Computed values

Q: What does SevenNet-l3i5 (machine-learned potential) give for Li₂BaSrSb₂ (P4̄m2, #115) (remark: doubtful: the cell is unstable against strain in DFT)?
A: The bulk modulus is 29 GPa.

Task: estimate the rVV10 result for Al₂GaP₃Ge₃S₃ (P31m, #157).
Answer: bulk modulus 36 GPa